Q: What does r2SCAN on HSE06 geometries give for Cl substituting for C adjacent to P substituting for Si in 4H-silicon carbide (space group P63mc) (4H polytype, charge -1, spin 1/2, on the hexagonal site of C and the quasi-cubic site of Si, about C1 symmetry, nucleus: C with 4 Si at 1.88 to 1.90 Å, 4.42 Å from the atom with the most spin)?
A: The net spin on the atom (in its Voronoi cell) is 0.016 electrons.

Task: estimate the transition-state theory on r2SCAN+rVV10 result for the reaction SiHCl3(g) → SiHCl2* + Cl* (dissociative adsorption; SiHCl2 goes to the Ge atom and Cl to the Sn atom) at the two atoms of one dimer (bare Ge and bare Sn) on otherwise H-passivated Ge(001)-2×1 surface (lateral cell area of 2.56 nm²) (remark: this method missed its lab check on barriers).
Answer: log10 of the rate of crossing the barrier in s⁻¹ (from the gas at 1 Torr, per free site, 300 °C) -0.9, log10 of the rate of crossing the barrier in s⁻¹ (from the gas at 1 Torr, per free site, 400 °C) -0.6, log10 of the rate of crossing the barrier in s⁻¹ (from the gas at 1 Torr, per free site, 500 °C) -0.4, log10 of the rate constant of crossing the barrier in s⁻¹ (from the adsorbed state, 300 °C) 6.6, log10 of the rate constant of crossing the barrier in s⁻¹ (from the adsorbed state, 400 °C) 7.4 and log10 of the rate constant of crossing the barrier in s⁻¹ (from the adsorbed state, 500 °C) 7.9

Q: What does LAK on r2SCAN geometries give for an O atom (bonded to 3 Ga; 2.76 Å from the defect) at an O vacancy (charge +2; the missing O was bonded to 3 Ga and 1 Zn; nearest metals Ga at 2.4 Å, Ga at 2.4 Å, Ga at 2.5 Å, Zn at 2.7 Å and Zn at 3.0 Å) in gallium zinc oxide (amorphous, 2 Ga per 1 Zn) (remark: such values missed their lab check; a learned potential made the glass; includes a lasting rearrangement of the glass)?
A: The quadrupole coupling C_Q of ¹⁷O is 4.89 MHz.

Task: estimate the RPBE on rescaled PBEsol geometries result for the Co solute atom at the (111) surface of metallic rhodium (space group Fm-3m) (substitutional Co in the topmost Rh layer at the base of a close-packed step (type B, triangular microfacet), Co–Co spacing 8.0 Å along the step, unreconstructed vicinal (332) with 12.3 Å terraces).
Answer: magnetic moment of Co 1.9 μB

Task: estimate the GGA-PBEsol result for Br diffusing interstitially in c-boron nitride (path: the lowest for long-range travel, charge +1) (remark: not checked against measurements).
Answer: lowest principal value of the saddle's elastic dipole less the ground state's orientation average (positive if it expands the crystal) -20.4 eV, middle principal value of the saddle's elastic dipole less the ground state's orientation average (positive if it expands the crystal) -0.9 eV and highest principal value of the saddle's elastic dipole less the ground state's orientation average (positive if it expands the crystal) 25.1 eV

Q: What does LC-ωPBE-D3(BJ)/SMD//B3LYP-D4 give for aqueous-phase scission of the silicon–oxygen bond in Si(OH)F2-OSiH3 (a molecular model for SiO2) by the OH⁻ ion (associative alternative to the lowest reaction path identified, at 1 M etchant with 6 more explicit waters) (remark: this method missed its lab check)?
A: The Gibbs energy barrier at 25 °C (largest rise from the reactants or any minimum reached first) is 64.8 kJ/mol.

Task: estimate the DFT-LDA result for charge-compensated Sr-doped tetragonal ZrO2 (P42/nmc) with Sr on 6.25% of cation sites and vacancies on 3.12% of O sites (lattice-matched to the polar phase's (001) plane under 0% biaxial strain, own minimum-energy orientation, cation disorder from a single Zr30Sr2O62 SQS) (remark: the same calculation in r2SCAN+rVV10 missed its lab check; the tetragonal cell is distorted, and is tetragonal only on average).
Answer: energy relative to the polar Pca21 film -13.9 meV per formula unit

Q: What does LAK on r2SCAN geometries give for an O atom (neighbours Zn at 2.07 Å (which has 4 O), In at 2.11 Å (4 O), In at 2.12 Å (4 O), Zn at 2.23 Å (4 O); 2.32 Å from the defect) at an O vacancy (charge +2; the missing O was bonded to 3 In and 1 Zn; nearest metals In at 2.3 Å, In at 2.4 Å, In at 2.7 Å, Zn at 2.8 Å and Zn at 3.2 Å) in amorphous In-Zn oxide (In:Zn = 1:5) (remark: such values missed their lab check; a learned potential made the glass)?
A: The quadrupole coupling C_Q of ¹⁷O is 4.29 MHz and the field-gradient asymmetry η is 0.29.

Task: estimate the PBEsol ΔSCF on r2SCAN+rVV10 geometries result for a surface Hf atom (bonded to 5 O, and to N of the adsorbate; 0.8 Å below the adsorbate-free surface's top heavy atom) beside reacted SiH(NMe2)3 (split into C4H13N2Si (on Hf and O) and C2H6N (on Hf)) on clean m-HfO2(001) (coverage 0.95 × 10¹⁴ cm⁻²) (remark: its lab check passed, but had no case like this; the surface is metastable, as it has a lower form; other products may be lower; less sure for a transition metal in a compound).
Answer: core-level Hf 4f7/2 binding-energy shift (relative to the substrate's own line) -0.18 eV

Q: What does LAK on r2SCAN geometries give for a Ga atom (bonded to 5 O; 2.60 Å from the defect) at an O vacancy holding two H (charge +2; as one H on metal and a hydroxyl; the missing O was bonded to 3 Ga; nearest metals Ga at 1.9 Å, Ga at 2.0 Å, Ga at 2.4 Å, In at 3.3 Å and Ga at 3.3 Å) in indium gallium oxide (amorphous, 1 In per 1 Ga) (remark: such values missed their lab check; a learned potential made the glass)?
A: The quadrupole coupling C_Q of ⁷¹Ga is 17.9 MHz.

Task: estimate the PBEsol on HSE06 geometries result for N on O's site next to N on O's site in cubic Y2O3 (space group Ia-3) (charge -1, spin 1/2, about C2 symmetry, nucleus: Y with 1 N at 2.29 Å and 5 O at 2.29 to 2.34 Å, 2.29 Å from the atom with the most spin, mean of 2 alike) (remark: this charge is never the stable one).
Answer: net spin on the atom (in its Voronoi cell) 0.001 electrons

Task: estimate the binary-encounter-Bethe (BEB) theory on G0W0 levels//ωB97X-D3(BJ) result for gaseous Ta(NtBu)(OH) (name: (tert-butylimido)(hydroxo)tantalum) (remark: not checked against measurements; spin-contaminated).
Answer: total electron-impact ionization cross section at 8 eV 0.515 Å², total electron-impact ionization cross section at 10 eV 1.45 Å², total electron-impact ionization cross section at 12 eV 2.62 Å², total electron-impact ionization cross section at 15 eV 5.18 Å², total electron-impact ionization cross section at 20 eV 10.0 Å² and total electron-impact ionization cross section at 30 eV 16.5 Å²

Task: estimate the r2SCAN+rVV10 result for the etch step (*N)2(*NH)Si(NH2) + HF(g) + MeOH(g) → (*N)2(*NH)SiF + CH3OH(g) + NH3(g) (HF replacing NH2, with MeOH as the proton's relay) on β-Si3N4(0001) surface with 6.0 NH2 and 6.0 NH groups per nm² (A = 1.50 nm² per surface cell) (remark: not checked against measurements).
Answer: reaction energy (from the separated reactants to the separated products) -1.04 eV, reaction energy (from the separated reactants to the adsorbed products, before desorption) -1.88 eV and desorption energy of both gaseous products 0.84 eV

Q: What does r²SCAN give for boron arsenide (space group F-43m) ((111) equi-biaxial tensile straining with free Poisson relaxation perpendicular to the plane)?
A: The strain normal to the plane (at 12% biaxial strain) is -1.9 %, the strain normal to the plane (at 14% biaxial strain) is -2.2 %, the strain normal to the plane (at 16% biaxial strain) is -2.4 %, the strain normal to the plane (at 18% biaxial strain) is -2.7 %, the strain normal to the plane (at 20% biaxial strain) is -3.0 % and the strain normal to the plane (at 22% biaxial strain) is -3.3 %.

Q: What does r²SCAN give for an O atom (bonded to 1 In, 1 Ga and 2 Zn at 1.84 to 2.11 Å) in amorphous In-Ga-Zn oxide (In:Ga:Zn = 5:1:6) (defect-free, quenched sample 5) (remark: such values missed their lab check; a learned potential made the glass)?
A: The quadrupole coupling C_Q of ¹⁷O is 2.50 MHz and the field-gradient asymmetry η is 0.23.

Task: estimate the ωB97X-D3(BJ) result for the gas-phase ligand exchange ScCp2Cl + Si2H6 → ScHCp2 + SiH3SiH2Cl.
Answer: reaction entropy at 298 K and 1 bar 13.4 J/(mol K) and zero-point contribution to the reaction enthalpy -4.7 kJ/mol